manganese(II) niobate in C2/m was studied in evGW0@r²SCAN, where its theoretical bandgap equals 3.73 eV. Within WC, CdSe₄SnZn in I-4 is found to have a theoretical bandgap of 0.67 eV.